First-principles data

IrO(CH2CHCHCH2)* → IrO* + CH2CHCHCH2* on Ir(100) / optB88-vdW//rev-vdW-DF2 (remark: the same calculation in rev-vdW-DF2 missed its lab check; the surface itself rearranges; only an estimate, as no saddle converged) / forward barrier E_a,fwd, referenced to the adsorbed reactant 0.95 eV
layer of O atoms adsorbed on the Ru(10-10) surface, 14.4 O atoms per nm² / BEEF-vdW on rescaled rev-vdW-DF2 geometries (remark: the same calculation in rev-vdW-DF2 missed its lab check on pure metals; metastable, as a structure with a displaced host atom lies lower) / average adsorption energy per O atom relative to H2O(g) − H2(g), negative if exothermic 0.47 eV
a 2-atom Nb cluster on bare TaC(100), lowest form found, unreacted with the surface / PBEsol (remark: the same calculation in r2SCAN+rVV10 missed its lab check) / E_b/n relative to isolated adatoms (positive = attractive) 1.13 eV / E_detach (one atom to an isolated adatom) 2.25 eV / energy per atom relative to the bulk metal 1.49 eV
amorphous In-Ga-O with In:Ga = 1:5, O atom (neighbours Ga at 1.87 Å (which has 4 O), Ga at 1.90 Å (4 O), Ga at 2.03 Å (4 O); 2.38 Å from the defect) at an O vacancy (charge 0; the missing O was bonded to 1 In and 2 Ga; nearest metals Ga at 1.4 Å, In at 1.7 Å, Ga at 2.6 Å, Ga at 3.5 Å and Ga at 3.5 Å) / HSE06 on r2SCAN geometries (remark: such values missed their lab check; a learned potential made the glass; includes a lasting rearrangement of the glass) / electric quadrupole coupling constant C_Q of the O-17 nucleus 5.39 MHz / EFG asymmetry parameter η 0.52
H_i near the a-HfO2/1L-WSe2 interface, 0.4 Å inside 1L WSe2 from interface #2, 1 O neighbours at charge +1, 1 Hf neighbours at charge -1 / HISS (remark: one site in one model; one charge is only metastable; its depth differs with its charge; the same calculation in HSE06 missed its lab check) / ε(+1/0) − E_VBM (monolayer WSe2) 3.66 eV / ε(+1/-1) − E_VBM (monolayer WSe2) 2.24 eV
α-cristobalite SiO2(101) with 4.9 single silanols per nm², reaction O-In(NMe2)2* + NH3 → O-In(NH2)(NMe2)* + HNMe2 (co-reactant's ligand exchange; following O-H* + In(NMe2)3 → O-In(NMe2)2* + HNMe2; the grafted In is bonded to one O and one OH of the surface), 1.63 nm² cell / HSE06-D3(BJ)//r2SCAN+rVV10 with a CCSD(T) cluster correction (remark: r2SCAN+rVV10 missed its lab check on barriers; a barrierless path may exist; a higher saddle may lie on the way; a lower path may exist; the path ends above the lowest product, and the step's own rise may be far lower; the saddle covers only a later part of the step; the starting surface has a lower form) / effective activation barrier E_eff (maximum height of any state above any preceding state, desorption included) 1.59 eV
hexagonal La2O3 (P-3m1), Al on La's site next to N on O's site, charge +2, spin 1/2, on the O site with 4 La at a mean 2.39 Å, about C1 symmetry, nucleus: Al with 3 O at 1.78 Å and 1 N at 1.94 Å, part of the defect, 1.94 Å from the atom with the most spin / r2SCAN on HSE06 geometries (remark: the isotropic part lacks core polarization) / isotropic ²⁷Al HFCC -26.9 MHz / ²⁷Al dipolar hyperfine coupling b (A_∥ = a_iso + 2b) 1.40 MHz
Fd-3m Ge_(1−x)Cd_x with x = 0.781% (3.4×10²⁰ substitutional Cd atoms per cm³), periodic neutral impurities, r2SCAN lattice of the undoped host, spin-orbit coupling neglected, conduction band minimum taken at the L point / LAK on r2SCAN geometries (remark: not checked against measurements; its carriers are neither clearly free nor bound; the valence band edge is ill-defined) / doping-induced shift of the lowest VBM-derived level -0.336 eV / SW of the lowest VBM sublevel 28 % / doping-induced shift of the second-lowest sublevel of the split valence band edge 0.224 eV / spectral weight carried by the second-lowest component of the split valence band maximum 70 %
uncovered Cu2O (111) crystal face, etch step CF4(g) → CF3 (near the surface, with no covalent bond to it) + F (on 1 Cu), with the surface's Cu-Cu and Cu-Cu formed (CF4 breaking its C-F bond), in-plane cell area of 1.24 nm² / r2SCAN+rVV10 (remark: not checked against measurements; the surface is metastable, as it has a lower form) / reaction barrier measured from the adsorbed initial state 1.60 eV / barrier height relative to the separated reactants 1.31 eV / backward barrier 0.10 eV / overall forward barrier (maximum energy rise between any two states in reaction order) 1.60 eV
Si on Ga's site with added H near the interface of Si3N4 on the polar faces of GaN, in the GaN, 0.8 Å away from interface 1 with Si3N4, gallium face (0001) / TASK (remark: one site in one model; its depth differs with its charge; the same calculation in HSE06 missed its lab check) / +2/0 trap level above the GaN valence band edge 2.19 eV
Cl/Si0.5Ge0.5(100)-(2×1) at a coverage of 1 Cl per dimer atom, one impact of a neutral 25 eV Kr atom, incidence normal to the surface, impact site 0.1 Å from the uppermost Si atom, passing 0.64 Å from Cl sitting 1.9 Å above the top and 0.10 Å from Si sitting at the top, target at 0 K, taken at the strongest force on the projectile / PBEsol on r2SCAN geometries (remark: not checked against measurements; one trajectory, not a mean) / system potential energy measured from that of the unperturbed target and the free projectile 7.74 eV
cyclopentadienyl formation on Cu(111) via cyclo[CH(O)CHCHCHCH]* → C5H5* + O* / optB88-vdW//rev-vdW-DF2 (remark: not checked against measurements) / reaction energy relative to isolated adsorbed species, without coadsorbate interactions -0.63 eV
pristine W(110), band of the skeletal bend at C bonded to Mo and O (mixed with the skeletal bend at Mo bonded to five C and four W; 4 modes per cell) at the reacting site after the step Mo(CO)6 → Mo(CO)5* + CO*, simulation cell of 1.1 nm² / r2SCAN+rVV10 (remark: not checked against measurements; the product may have lower forms) / integrated IR absorption intensity per cell, polarised along the surface normal 19 km/mol
WS2, recoiling S atom, 2H polytype, bonded to 3 W, 150-atom cell at 0 K, at r2SCAN+rVV10's lattice, kicked along [-1 0.24 0.76 0.03], 38° from pointing at a bonded neighbour, on a line that passes 0.9 Å from the S atom 3.0 Å ahead / r2SCAN molecular dynamics / maximum displacement of the primary knock-on atom after a recoil of 6.91 eV 1.10 Å / maximum displacement of the primary knock-on atom after a recoil of 9.95 eV 1.93 Å / maximum displacement of the primary knock-on atom after a recoil of 11.9 eV 2.47 Å / maximum displacement of the primary knock-on atom after a recoil of 14.3 eV 3.13 Å / maximum displacement of the primary knock-on atom after a recoil of 17.2 eV 3.59 Å / maximum displacement of the primary knock-on atom after a recoil of 18.8 eV 3.81 Å
H-covered InN(0001) surface, reaction AlCl3(g) + H* → AlCl2* + HCl(g) (exchange with a surface group; the molecule's Cl atom bonds to the surface group's H atom, and the rest of the molecule stays on the surface) at a surface In atom, 0.75 ML H coverage, 1.30 nm² surface cell / transition-state theory on HSE06-D3(BJ)//r2SCAN+rVV10 (remark: not checked against measurements) / base-10 logarithm of the per-site rate (s⁻¹, per free site) of barrier crossing from the gas at 1 Torr and 550 °C 2.1 / base-10 logarithm of the per-site rate (s⁻¹, per free site) of barrier crossing from the gas at 1 Torr and 700 °C 2.1 / log10 of the surface reaction rate constant in s⁻¹, starting from the adsorbed state, at 400 °C 0.5 / log10 of the surface reaction rate constant in s⁻¹, starting from the adsorbed state, at 550 °C 2.7 / log10 of the surface reaction rate constant in s⁻¹, starting from the adsorbed state, at 700 °C 4.3
Al(CH3CH(CH2)CH3)2Cp adsorbed on Al/Cu-terminated η2-CuAl(001) (axes b < c < a) / rev-vdW-DF2 (remark: this method missed its lab check; an adsorbate's ring lies on the surface, and has nearly left its metal) / E_form vs. Al(CH3CH(CH2)CH3)2Cp(g) -1.76 eV / formation energy referenced to solid Al and gas-phase CH4 and H2 9.14 eV